formula	symmetry	theory	v_L (polycrystal) [km/s]	v_t (polycrystal) [km/s]	θ_D^el [K]
Al₃GaAsPSb₂	Cm	hybrid DFT (HSE06)	5.381	3.102	349.5
HfZnCuLiS₄	P222	DFT-PBEsol	4.291	1.911	236.9
Ta₂Zr₄Si₄C	C2/m	DFT-PBEsol	4.922	2.586	327.9
FeCo5Ni12	Cmmm	DFT-PBEsol	6.449	3.543	538.0
B₄AsP₃	P-43m	MACE-MPA-0 (machine-learned potential)	9.251	5.282	760.1
IrBiS	P213	PET-OMAD-S (machine-learned potential)	4.413	2.503	309.4
K2Li4LuScSb4	C2/m	DFT-PBEsol	3.592	2.193	244.7
SrBaSH₂	C2/m	WC	4.463	2.567	300.4
NiPt₂Fe₃	C2/m	DFT (r2SCAN)	4.840	2.397	339.2
RhIrFeSc	F-43m	PET-OMat-S (machine-learned potential)	4.905	2.445	329.3
Cu₂SrBa₃As₂O₂	Pm	DFT-PBEsol	4.024	2.263	263.7
GaAl₇N₄P₄	P1	PET-MAD-S 1.6 (machine-learned potential)	8.663	4.989	671.5
InCo₃Sc₂	P6₃/mmc	DFT-PBEsol	4.962	2.254	306.7
NiPt2Ag5	Cmmm	hybrid DFT (HSE06)	3.682	1.614	214.4
NbCo4Ag	F-43m	PET-OMat-S (machine-learned potential)	5.290	2.741	390.6
ZrPtNi4	F-43m	SevenNet-l3i5 (machine-learned potential)	5.258	2.576	365.9